| Formula | Symmetry | Case | Theory | Result |
|---|---|---|---|---|
| GaBAs<sub>2</sub> | I-42d | - | r²SCAN | mean atomic volume 18 Å3/atom |
| W<sub>6</sub>B | Cmcm | - | r²SCAN | E<sub>form</sub> -0.1 eV atom⁻¹ |
| Th<sub>3</sub>Pr | Pm-3m | - | r²SCAN | density ρ 10.55 g cm⁻³; E<sub>hull</sub> (compound itself excluded from the hull) 69 meV/atom; electronic DOS g(E<sub>F</sub>) 1.24 per eV per atom |
| GaPdMn<sub>2</sub> | P4/nmm | - | r²SCAN | E<sub>form</sub> -0.4 eV atom⁻¹ |
| Ag<sub>2</sub>SiAs<sub>2</sub> | P-1 | - | a learned potential, on a structure that the potential relaxed and DFT didn't | MLIP-relaxed volume (no DFT relaxation) 20.52 Å3/atom; formation energy from a machine-learning potential on its own relaxed structure without DFT relaxation 0.097 eV atom⁻¹; MLP-predicted formation energy with respect to competing phases for a structure relaxed by the MLP only, without DFT 152 meV/atom |
| Mn3Te4 | Cmmm | - | r²SCAN | total magnetic moment per atom 1.9 Bohr magnetons per atom |
| HfFe7Co8 | Pm-3m | - | r²SCAN | E<sub>form</sub> -0.2 eV atom⁻¹ |
| Bi<sub>3</sub>Cu | P-1 | - | r²SCAN+rVV10 | total magnetic moment per atom 0.0 Bohr magnetons per atom |
| ScZrN | R3m | - | r²SCAN | total magnetic moment per atom 0.0 Bohr magnetons per atom |
| barium trimolybdate | P2<sub>1</sub>/c | - | HSE06 | theoretical energy gap 3.9 eV |
| Be<sub>7</sub>Si<sub>2</sub>O<sub>11</sub> | C222 | - | r²SCAN | total magnetic moment per atom 0.0 Bohr magnetons per atom |
| Sc<sub>2</sub>Mg<sub>2</sub>Te<sub>5</sub> | C2/m | - | r²SCAN+rVV10 | E<sub>form</sub> -1.2 eV atom⁻¹ |
| LaMnFeCrN4 | P21/c | - | r²SCAN | E<sub>form</sub> -0.8 eV atom⁻¹ |
| AlYSr<sub>2</sub>O<sub>5</sub> | P2<sub>1</sub>/m | - | r²SCAN | total magnetic moment per atom 0.0 Bohr magnetons per atom |
| MoB<sub>2</sub>O<sub>6</sub> | Pmn2<sub>1</sub> | - | r²SCAN | E<sub>form</sub> -2.3 eV atom⁻¹ |
| Nb3Fe8Zn | P3m1 | - | PBEsol | bulk modulus B<sub>0</sub> 220 GPa |
| Hf3AlN | Cmcm | - | SCAN | mean atomic volume 16 Å3/atom |
| CuCdO2 | I4/mcm | - | r²SCAN+U | E<sub>form</sub> -1.0 eV atom⁻¹ |
| KCuNiF6 | F-43m | - | r²SCAN+U | E<sub>form</sub> -2.2 eV atom⁻¹ |
| SrCu2O3 | I41/amd | - | r²SCAN+U | largest site-resolved magnetic moment 0.62 μB; saturation magnetic polarisation J<sub>s</sub> 0.00 T; E(lowest non-FM order) − E(FM) -26 meV per magnetic atom |
| Co<sub>2</sub>Nb(001) surface | I4/mmm | - | r²SCAN+D3 | work function Φ 4.4 eV |
| YCu2O4 | C2/c | - | r²SCAN | density ρ 6.13 g cm⁻³; E<sub>hull</sub> (compound itself excluded from the hull) -47 meV/atom; E<sub>coh</sub> 5.23 eV atom⁻¹ |
| InZn<sub>2</sub>Co | Cmcm | - | r²SCAN | mean atomic volume 16 Å3/atom |
| AgHg2InTe4 | Pmn21 | (210) surface | r²SCAN+rVV10 | surface energy per unit area 0.3 J/m2 |
| RhSF | P6<sub>3</sub>mc | - | r²SCAN | bulk modulus B<sub>0</sub> 39 GPa |
| Bi<sub>2</sub>Sr<sub>2</sub>O<sub>7</sub> | Imma | - | G0W0 from r²SCAN (with r²SCAN's spin-orbit coupling added) | theoretical spin-orbit-corrected G0W0 minimum direct gap 2.18 eV; theoretical direct QP gap minus fundamental QP gap (G_0W_0, SOC included) 0.17 eV |
| Tc<sub>2</sub>V<sub>3</sub>O<sub>10</sub> | P4<sub>2</sub>/mnm | - | r²SCAN+U | E(lowest non-FM order) − E(FM) -9 meV per magnetic atom |
| Cs5Fe3O6 | P212121 | - | r²SCAN+U | total magnetic moment per atom 0.2 Bohr magnetons per atom |
| NiTi3N4 | P21/m | - | r²SCAN | theoretical energy gap 0.0 eV |
| ZrSeS2 | P21/m | - | r²SCAN+rVV10 | total magnetic moment per atom 0.0 Bohr magnetons per atom |
| IrFe<sub>3</sub>Ba<sub>2</sub>As<sub>4</sub> | P4/nmm | - | r²SCAN | E<sub>form</sub> -0.7 eV atom⁻¹ |
| V<sub>3</sub>SrSi<sub>2</sub> | Cmcm | - | r²SCAN | E<sub>form</sub> -0.2 eV atom⁻¹ |